Computed values

IGZO (No. 10), Sn atom occupying a Ga lattice site next to an O self-interstitial, Ga and Zn ordered in rows, charge -1, atom: Zn with 6 O at 1.88 to 2.30 Å, 1.9 Å from the defect / r²SCAN / Bader charge of Zn (ground state) 1.35 e / change in the Bader charge of Zn (from the perfect crystal) 0.02 e
clean (101̄0) surface of wurtzite ZnO, surface Zn atom (bonded to 3 O, and to N of the adsorbate; 0.1 Å above the adsorbate-free surface's top heavy atom; one of 3 alike) beside the adsorbed product of the step Hf(NMe2)3* → Hf(NMe2)2* + NMe2* (earlier: Hf(NMe2)4 dissociates at its bond to NMe2), adsorbed at an areal density of 0.75/nm² / r²SCAN on r²SCAN+rVV10 geometries (remark: the product may have lower forms) / Bader charge of Zn (ground state) 1.24 e / Bader charge of Zn (with the core hole, counting its charge) 1.80 e / range of the initial-state Zn 2p3/2 shifts over the like atoms (highest less lowest) 0.12 eV